The (10-10) surface of HfZr in R-3m (4.5 Å film) was studied in PBE, where its surface energy per unit area equals 1.79 J/m^2.
Within LDA, a neutral Ti self-interstitial (Ti_i) in Hf3TiS8 in P2/m, monoclinic (calculated in a cell of 24 atoms) (remark: doubtful) is found to have a total spin moment m_s of the cell of 0.249 Bohr magnetons and a maximum site-projected spin moment of 0.078 Bohr magnetons.
Within PET-OMat-S (machine-learned potential), a neutral N-site vacancy (V_N) (site 8 of 8) in Mg4ZrSnSi2N8 in P1, triclinic (supercell size: 32 atoms, reference: pure elements) is found to have an E_form of 4.04 eV.
CsAlS2 in C2/c was studied in PBEsol, where its polycrystalline shear wave velocity equals 1.665 km/s and its Debye temperature from elastic wave velocities equals 177.9 K.
Within rev-vdW-DF2, a neutral O interstitial defect (O_i) in NbWTe4 in P-6m2, hexagonal (calculated in a cell of 24 atoms) is found to have a density of states within about 0.4 eV of the Fermi energy of 0.230 states/eV per atom.
The (1 1 0) surface plane of LiAg2Cd in Fm-3m, cubic (film 4.7 angstroms in thickness) was studied in revPBE+D3(BJ) (remark: doubtful: it includes the strain energy of another functional's geometry), where its surface energy per unit area equals 1.26 J/m^2.
HfSnO4 in Pmma was studied in SevenNet-l3i5 (machine-learned potential), where its atomic volume equals 30.1 Å^3/atom.
Within PBE, the (11-20) surface of GaAlNAs in P3m1 (7.0 Å film) is found to have a calculated direct band gap of 0.875 eV.
Within PBEsol, the (1 0 0) surface plane of RuCuAg in I4mm, tetragonal (film 6.6 angstroms in thickness) is found to have a surface energy per unit area of 1.60 J/m^2.
Within SCAN, In2GaB3Al2P8 in Pm, monoclinic (remark: doubtful: it includes the strain energy of another functional's geometry) is found to have an E_form of -0.21 eV per atom.
Within PBEsol, a neutral As-on-Cu antisite in SrCu2As2 in I4/mmm (25-atom cell) is found to have a density of states within about 0.4 eV of the Fermi energy of 0.326 states/eV per atom.
The (0 1 0) surface plane of Mg2STe in Cm, monoclinic (film 10.8 angstroms in thickness) was studied in HSE06, where its calculated direct band gap equals 3.117 eV.
Within MACE-MPA-0 (machine-learned potential), a neutral Th interstitial in ThRhSi3 in I4mm (25-atom cell, from the pure elements) is found to have an E_form of 6.49 eV.
YLu3O6 in Cm was studied in r2SCAN, where its E_form equals -3.80 eV per atom.
A neutral Li interstitial defect (Li_i) in GaAlN2 in P3m1, trigonal (supercell size: 36 atoms, reference: pure elements) was studied in SevenNet-l3i5 (machine-learned potential), where its E_form equals 1.61 eV.
Within PBEsol, the (010) surface of Ba2LaTaO6 in C2/m (9.1 Å film) is found to have a CBM depth below vacuum of 2.92 eV.